First-principles data

Calculations on Mo6W (space group I4/mmm) with PET-OMat-S (machine-learned potential) yield an elastic stiffness c44 of 100.3 GPa, a Poisson's ratio (Voigt–Reuss–Hill average) of 0.301, a polycrystalline longitudinal sound velocity of 5.995 km s⁻¹, a transverse elastic wave velocity in the polycrystal of 3.197 km s⁻¹ and a Debye temperature derived from elastic moduli of 423.3 K.
Calculations on AuCoTi4 (space group P4/mmm) with MACE-MPA-0 (machine-learned potential) yield an elastic stiffness c44 of 77.21 GPa, a Poisson's ratio (Voigt–Reuss–Hill average) of 0.340, a polycrystalline longitudinal sound velocity of 5.323 km s⁻¹, a transverse elastic wave velocity in the polycrystal of 2.620 km s⁻¹ and a Debye temperature derived from elastic moduli of 349.4 K.
Calculations on PuO (space group R-3m) with PBEsol yield an elastic stiffness c44 of 139.5 GPa, a largest local magnetic moment (spin contribution) of 4.221 μB, a Poisson's ratio (Voigt–Reuss–Hill average) of 0.248, a polycrystalline longitudinal sound velocity of 4.396 km s⁻¹, a transverse elastic wave velocity in the polycrystal of 2.546 km s⁻¹ and a Debye temperature derived from elastic moduli of 348.4 K.
With SevenNet-l3i5 (machine-learned potential), we obtain for SnNiAu2 (space group P4/mmm) an elastic stiffness c44 of 13.44 GPa, a Poisson's ratio (Voigt–Reuss–Hill average) of 0.451, a polycrystalline longitudinal sound velocity of 3.239 km s⁻¹, a transverse elastic wave velocity in the polycrystal of 0.968 km s⁻¹ and a Debye temperature derived from elastic moduli of 126.6 K.
With SevenNet-0 (machine-learned potential), we obtain for Hf3Ge2SiN8 (space group R3m) an elastic stiffness c44 of 101.9 GPa, a Poisson's ratio (Voigt–Reuss–Hill average) of 0.304, a polycrystalline longitudinal sound velocity of 6.513 km s⁻¹, a transverse elastic wave velocity in the polycrystal of 3.454 km s⁻¹ and a Debye temperature derived from elastic moduli of 509.2 K.
With PET-OMat-S (machine-learned potential), we obtain for In5RuHf (space group P4/mmm) an elastic stiffness c44 of 39.01 GPa, a Poisson's ratio (Voigt–Reuss–Hill average) of 0.343, a polycrystalline longitudinal sound velocity of 3.634 km s⁻¹, a transverse elastic wave velocity in the polycrystal of 1.778 km s⁻¹ and a Debye temperature derived from elastic moduli of 211.8 K.
Calculations on rock-salt LaS (space group Fm-3m) with HSE06 yield an elastic stiffness c44 of 23.66 GPa, a Poisson's ratio (Voigt–Reuss–Hill average) of 0.291, a polycrystalline longitudinal sound velocity of 5.053 km s⁻¹, a transverse elastic wave velocity in the polycrystal of 2.744 km s⁻¹ and a Debye temperature derived from elastic moduli of 311.3 K. When LaS (Fm-3m) is measured, the Debye temperature is 276 K (NaCl type, calorimetric, from specific heat at helium temperatures).
With MACE-MPA-0 (machine-learned potential), we obtain for Fe3GaTl2 (space group P4/mmm) an elastic stiffness c44 of 25.51 GPa, a Poisson's ratio (Voigt–Reuss–Hill average) of 0.408, a polycrystalline longitudinal sound velocity of 2.769 km s⁻¹, a transverse elastic wave velocity in the polycrystal of 1.091 km s⁻¹ and a Debye temperature derived from elastic moduli of 144.1 K.
With MACE-MPA-0 (machine-learned potential), we obtain for Ge3Sn8C (space group P3m1) an elastic stiffness c44 of 10.04 GPa, a Poisson's ratio (Voigt–Reuss–Hill average) of 0.359, a polycrystalline longitudinal sound velocity of 3.299 km s⁻¹, a transverse elastic wave velocity in the polycrystal of 1.545 km s⁻¹ and a Debye temperature derived from elastic moduli of 168.7 K.
Calculations on Ti2WTa3C6 (space group P-3m1) with MACE-MPA-0 (machine-learned potential) yield an elastic stiffness c44 of 224.5 GPa, a Poisson's ratio (Voigt–Reuss–Hill average) of 0.256, a polycrystalline longitudinal sound velocity of 7.181 km s⁻¹, a transverse elastic wave velocity in the polycrystal of 4.115 km s⁻¹ and a Debye temperature derived from elastic moduli of 616.9 K.
Calculations on Mg3BN3 (magnesium boron nitride) (space group P4/mmm) with SOGGA11 yield an elastic stiffness c44 of 12.84 GPa, a Poisson's ratio (Voigt–Reuss–Hill average) of 0.338, a polycrystalline longitudinal sound velocity of 7.869 km s⁻¹, a transverse elastic wave velocity in the polycrystal of 3.895 km s⁻¹ and a Debye temperature derived from elastic moduli of 591.2 K.
Calculations on AgTa (space group P4/mmm) with SevenNet-l3i5 (machine-learned potential) yield an elastic stiffness c44 of 76.35 GPa, a Poisson's ratio (Voigt–Reuss–Hill average) of 0.379, a polycrystalline longitudinal sound velocity of 4.046 km s⁻¹, a transverse elastic wave velocity in the polycrystal of 1.787 km s⁻¹ and a Debye temperature derived from elastic moduli of 230.8 K.